2H-aluminum nitride, Zn(Al)–Ge(Al) center, charge -1, spin 1/2, about C1 symmetry, nucleus: Ge with 4 N at 1.90 to 2.00 Å, part of the defect and with the most spin by HSE (remark: this charge is never the stable one) → germanium-73 quadrupole coupling constant (QCC) 41.9 MHz, asymmetry of the EFG tensor 0.25, integrated spin magnetization in the atom's Voronoi volume 0.278 electrons, Ns↑ − Ns↓ in the atom's PAW sphere 0.136 electrons, site-projected net spin of p character (PAW sphere) 0.046 electrons, integrated d spin density inside the atomic PAW sphere 0.011 electrons